Calculations on SnZrSSe₃ in Pm with r²SCAN (remark: doubtful) yield a hole mass (harmonic mean over directions) of 0.421 m_e.

With r²SCAN, we obtain for SnLiRbBrCl₅ in P1 (remark: doubtful) a hole mass (harmonic mean over directions) of 3.754 m_e.

Calculations on CdAt₂ in P-3m1 with GGA-PBEsol yield a hole mass (harmonic mean over directions) of 0.545 m_e.

With HLE16, we obtain for a sheet of AlPSiS in P3m1 (2 layers) a hole mass (harmonic mean over directions) of 6.428 m_e.

With GGA-PBEsol, we obtain for ZnInLaTe₃ in P2₁/m a hole mass (harmonic mean over directions) of 0.499 m_e, a shear modulus (Hill average) of 15.06 GPa, a Young's modulus (Hill average) of 37.25 GPa, a Poisson's ratio (Hill average) of 0.236, a longitudinal speed of sound in a polycrystal of 2.739 km/s and a transverse speed of sound in a polycrystal of 1.609 km/s.

With MS-PBEl, we obtain for Al₅AsSb₄ in Imm2 a hole mass (harmonic mean over directions) of 0.325 m_e.

With rVV10, we obtain for Bi3SbP4S4 in P1 a hole mass (harmonic mean over directions) of 0.335 m_e, a shear modulus (Hill average) of 12.22 GPa, a Young's modulus (Hill average) of 31.00 GPa, a highest zone-centre vibration of the computed cell of 426.2 cm⁻¹, an energy of mixing from SbPS and BiPS in the P1 structure of -3.873 meV/atom and a Poisson's ratio (Hill average) of 0.268.

Calculations on La₂HFCl₄ in C2/m with r2SCAN+D3(BJ) (remark: doubtful) yield a hole mass (harmonic mean over directions) of 3.434 m_e.

Calculations on GaAlSe₃ in Cc with GGA-PBEsol yield a hole mass (harmonic mean over directions) of 0.452 m_e and an energy of mixing from Ga2Se3 and Al2Se3 in the I41md structure of 1.994 meV/atom.

With N12, we obtain for Zn₈S₆TeSe in Pm a hole mass (harmonic mean over directions) of 0.343 m_e and a median energy of the optical transitions of 6.022 eV.

With r²SCAN, we obtain for Zn₂Mg₂SiGeO₈ in Cm (remark: doubtful) a hole mass (harmonic mean over directions) of 3.372 m_e.

With r2SCAN+D3(BJ)-ATM, we obtain for Fr2RbLuF6 in Fm-3m (remark: doubtful) a hole mass (harmonic mean over directions) of 8.265 m_e.

Calculations on BiTaLi₆O₈ in Fmm2 with AM05 (remark: doubtful) yield a hole mass (harmonic mean over directions) of 2.573 m_e.

Calculations on Ga₃TeSeS in Cm with r²SCAN yield a hole mass (harmonic mean over directions) of 0.466 m_e.

Calculations on BaSrZnSeO6 in F-43m with HSEsol (remark: doubtful) yield a hole mass (harmonic mean over directions) of 1.200 m_e.

With LDA, we obtain for OsTaSb in F-43m a hole mass (harmonic mean over directions) of 0.537 m_e.

With GGA-PBEsol, we obtain for SnAu₂BaSe₃S in P1 a hole mass (harmonic mean over directions) of 0.440 m_e and an energy of mixing from BaAu2SnS4 and BaAu2SnSe4 in the I222 structure of 3.312 meV/atom.

Calculations on K4Pt2TeSe3 in Cm with MS-PBEl (remark: doubtful) yield a hole mass (harmonic mean over directions) of 1.730 m_e.

Calculations on BaBi2O6 in Fddd with optPBE-vdW yield a hole mass (harmonic mean over directions) of 2.012 m_e.

Calculations on Sc₂YN₃ in Pmmn with r²SCAN yield a hole mass (harmonic mean over directions) of 0.362 m_e.

With SCAN, we obtain for Bi₄S₅Se in C2/m (remark: doubtful) a hole mass (harmonic mean over directions) of 0.927 m_e.

With GGA-PBEsol, we obtain for Pb2Sn4Zn2SeS7 in P1 a hole mass (harmonic mean over directions) of 0.372 m_e and an energy of mixing from PbSn2ZnS4 and PbSn2ZnSe4 in the Cm structure of -1.713 meV/atom.

With r2SCAN+D3(BJ), we obtain for TiP₂O₆F₂ in P-3m1 (remark: doubtful) a hole mass (harmonic mean over directions) of 1.918 m_e.

With GGA-PBEsol, we obtain for MgZnSiGeO6 in Cm (remark: doubtful) a hole mass (harmonic mean over directions) of 1.467 m_e.